Calculated properties

Task: estimate the r²SCAN result for an O atom (bonded to 3 Ga; 2.89 Å from the defect) at an O vacancy holding one H (charge +1; as H on metal; the missing O was bonded to 3 In and 1 Ga; nearest metals Ga at 1.9 Å, In at 2.5 Å, In at 2.5 Å, In at 2.6 Å and Ga at 3.3 Å) in InGaZnO4 (amorphous, low density, 5.53 g/cm³) (remark: such values missed their lab check; a learned potential made the glass).
Answer: quadrupole coupling C_Q of ¹⁷O 6.03 MHz and field-gradient asymmetry η 0.30

Q: What does LAK on r2SCAN geometries give for an O atom (bonded to 3 In and 1 Ga at 1.86 to 2.27 Å) in amorphous In-Ga oxide (In:Ga = 3:1) (defect-free, quenched sample 2) (remark: such values missed their lab check; a learned potential made the glass)?
A: The quadrupole coupling C_Q of ¹⁷O is -1.85 MHz.

Task: estimate the LAK on r2SCAN geometries result for an O atom (bonded to 4 Zn; 3.92 Å from the defect) at an O vacancy (charge +2; the missing O was bonded to 4 Zn; nearest metals Zn at 2.3 Å, Zn at 2.7 Å, Zn at 2.8 Å, Zn at 3.4 Å and Zn at 3.7 Å) in amorphous gallium-zinc oxide (1:5 Ga:Zn) (remark: such values missed their lab check; a learned potential made the glass).
Answer: quadrupole coupling C_Q of ¹⁷O -1.59 MHz

Q: What does r²SCAN give for an O atom (bonded to 4 In; 3.36 Å from the defect) at interstitial H (charge +1; as a hydroxyl; nearest metals In at 2.5 Å, In at 2.6 Å, In at 2.7 Å, In at 2.8 Å and In at 3.0 Å) in In2O3 in the amorphous phase (remark: such values missed their lab check; a learned potential made the glass)?
A: The quadrupole coupling C_Q of ¹⁷O is -3.57 MHz and the field-gradient asymmetry η is 0.56.

Task: estimate the LAK on r2SCAN geometries result for an O atom (bonded to 2 In and 1 Ga; 3.03 Å from the defect) at an O vacancy (charge 0; the missing O was bonded to 2 In and 2 Zn; nearest metals In at 1.8 Å, Zn at 2.0 Å, Zn at 2.1 Å, In at 2.4 Å and Zn at 3.2 Å) in amorphous 3:1:1 indium-gallium-zinc oxide (remark: such values missed their lab check; a learned potential made the glass; the sign means little, as η is near 1).
Answer: quadrupole coupling C_Q of ¹⁷O 1.77 MHz

Q: What does LAK on r2SCAN geometries give for an O atom (bonded to 4 In; 3.46 Å from the defect) at interstitial H (charge -1; as a hydroxyl; nearest metals Zn at 2.4 Å, Zn at 2.4 Å, In at 2.7 Å, In at 2.7 Å and Ga at 2.7 Å) in amorphous 5:1:3 indium-gallium-zinc oxide (remark: such values missed their lab check; a learned potential made the glass; it may ionize in a larger cell; metals trap two of the electrons, and in HSE06 such forms are almost never as stable as charge +1)?
A: The quadrupole coupling C_Q of ¹⁷O is 2.55 MHz.

Task: estimate the HSE06 on r2SCAN geometries result for an O atom (bonded to 1 In and 2 Ga; 3.49 Å from the defect) at an O vacancy (charge 0; the missing O was bonded to 1 In, 1 Ga and 1 Zn; nearest metals Ga at 1.5 Å, In at 1.9 Å, Zn at 2.5 Å, Ga at 3.4 Å and Zn at 3.5 Å) in amorphous 2:1:1 indium-gallium-zinc oxide (remark: such values missed their lab check; a learned potential made the glass).
Answer: quadrupole coupling C_Q of ¹⁷O 5.30 MHz

Task: estimate the r²SCAN result for an O atom (bonded to 2 In and 1 Ga; 2.32 Å from the defect) at interstitial H (charge -1; as H on metal; nearest metals In at 1.8 Å, In at 2.0 Å, Ga at 2.1 Å, In at 2.6 Å and In at 3.5 Å) in amorphous 4:2:3 indium-gallium-zinc oxide (remark: such values missed their lab check; a learned potential made the glass; usually not the lowest form at this charge).
Answer: quadrupole coupling C_Q of ¹⁷O 4.13 MHz and field-gradient asymmetry η 0.40

Q: What does r²SCAN give for an O atom (bonded to 1 In, 1 Ga and 1 Zn; 3.42 Å from the defect) at an O vacancy holding one H (charge -1; as H on metal; the missing O was bonded to 3 Ga; nearest metals Ga at 1.4 Å, In at 2.1 Å, Zn at 2.4 Å, Ga at 3.3 Å and Ga at 3.4 Å) in amorphous 1:3:2 indium-gallium-zinc oxide (remark: such values missed their lab check; a learned potential made the glass; metals trap two of the electrons, and in HSE06 such forms are almost never as stable as charge +1)?
A: The quadrupole coupling C_Q of ¹⁷O is 4.15 MHz and the field-gradient asymmetry η is 0.25.

Q: What does r²SCAN give for an O atom (bonded to 1 Ga and 3 Zn; 2.92 Å from the defect) at an O vacancy holding two H (charge 0; as two H on metals; the missing O was bonded to 4 Zn; nearest metals Zn at 1.9 Å, Zn at 2.0 Å, Zn at 2.1 Å, Zn at 2.1 Å and Zn at 3.7 Å) in amorphous 1:1:4 indium-gallium-zinc oxide (remark: such values missed their lab check; a learned potential made the glass; includes a lasting rearrangement of the glass)?
A: The quadrupole coupling C_Q of ¹⁷O is -1.03 MHz and the field-gradient asymmetry η is 0.50.

Q: What does r²SCAN give for an O atom (bonded to 1 In and 2 Zn at 1.92 to 2.04 Å) in amorphous In-Ga-Zn oxide (In:Ga:Zn = 4:1:1) (defect-free, quenched sample 3) (remark: such values missed their lab check; a learned potential made the glass; the sign means little, as η is near 1)?
A: The quadrupole coupling C_Q of ¹⁷O is -4.03 MHz and the field-gradient asymmetry η is 0.99.

Task: estimate the LAK on r2SCAN geometries result for an O atom (bonded to 2 Ga and 1 Zn at 1.81 to 1.91 Å) in amorphous In-Ga-Zn oxide (In:Ga:Zn = 1:1:2) (defect-free, quenched sample 4) (remark: such values missed their lab check; a learned potential made the glass).
Answer: quadrupole coupling C_Q of ¹⁷O 5.50 MHz

Q: What does LAK on r2SCAN geometries give for an O atom (bonded to 1 In and 3 Zn; 3.22 Å from the defect) at an O vacancy holding one H (charge -1; as H on metal; the missing O was bonded to 1 In, 1 Ga and 1 Zn; nearest metals Ga at 2.1 Å, Zn at 2.3 Å, Zn at 3.1 Å, In at 3.4 Å and Zn at 3.5 Å) in amorphous 1:3:6 indium-gallium-zinc oxide (remark: such values missed their lab check; a learned potential made the glass; it may ionize in a larger cell; metals trap two of the electrons, and in HSE06 such forms are almost never as stable as charge +1)?
A: The quadrupole coupling C_Q of ¹⁷O is 2.45 MHz.

Q: What does r²SCAN give for an O atom (of a hydroxyl; neighbours Zn at 2.09 Å (which has 4 O), In at 2.19 Å (6 O), In at 2.20 Å (6 O); H at 0.998 Å; 1.0 Å from the defect) at interstitial H (charge +1; as a hydroxyl; nearest metals In at 2.6 Å, Zn at 2.7 Å, In at 2.7 Å, In at 2.7 Å and In at 2.8 Å) in amorphous 2:1:2 indium-gallium-zinc oxide (remark: such values missed their lab check; a learned potential made the glass; the sign means little, as η is near 1)?
A: The quadrupole coupling C_Q of ¹⁷O is -4.50 MHz and the field-gradient asymmetry η is 0.86.

Task: estimate the r²SCAN result for an O atom (bonded to 2 In, 1 Ga and 1 Zn at 1.97 to 2.21 Å) in amorphous 2:2:1 indium-gallium-zinc oxide (defect-free, melt-quenched sample 3) (remark: such values missed their lab check; a learned potential made the glass).
Answer: quadrupole coupling C_Q of ¹⁷O 1.79 MHz and field-gradient asymmetry η 0.57

Q: What does LAK on r2SCAN geometries give for an O atom (bonded to 3 Ga; 3.43 Å from the defect) at an O vacancy (charge 0; the missing O was bonded to 1 In and 3 Ga; nearest metals In at 1.8 Å, Ga at 2.0 Å, Ga at 2.3 Å, Ga at 2.3 Å and Zn at 3.5 Å) in amorphous In-Ga-Zn oxide (In:Ga:Zn = 2:3:1) (remark: such values missed their lab check; a learned potential made the glass)?
A: The quadrupole coupling C_Q of ¹⁷O is 5.09 MHz.

Task: estimate the r²SCAN result for an O atom (of a hydroxyl; neighbours Zn at 2.01 Å (which has 6 O), In at 2.18 Å (5 O), In at 2.36 Å (6 O); H at 0.967 Å; 0.97 Å from the defect) at interstitial H (charge +1; as a hydroxyl; nearest metals Zn at 2.4 Å, In at 2.5 Å, Ga at 2.6 Å, Ga at 2.9 Å and In at 2.9 Å) in amorphous 3:1:2 indium-gallium-zinc oxide (remark: such values missed their lab check; a learned potential made the glass; includes a lasting rearrangement of the glass).
Answer: quadrupole coupling C_Q of ¹⁷O -6.36 MHz and field-gradient asymmetry η 0.68

Q: What does r²SCAN give for an O atom (bonded to 1 In and 3 Ga; 3.48 Å from the defect) at interstitial H (charge -1; as a hydroxyl; nearest metals Ga at 2.5 Å, In at 2.6 Å, Ga at 2.7 Å, Ga at 3.0 Å and Ga at 3.1 Å) in amorphous indium-gallium oxide (1:5 In:Ga) (remark: such values missed their lab check; a learned potential made the glass; metals trap two of the electrons, and in HSE06 such forms are almost never as stable as charge +1)?
A: The quadrupole coupling C_Q of ¹⁷O is -2.72 MHz and the field-gradient asymmetry η is 0.69.

Q: What does r2SCAN with semicore states give for an O atom (bonded to 3 Ga at 1.81 to 2.08 Å) in Ga2O3 in the amorphous phase (defect-free, melt-quenched sample 2) (remark: such values missed their lab check; a learned potential made the glass)?
A: The quadrupole coupling C_Q of ¹⁷O is 5.06 MHz.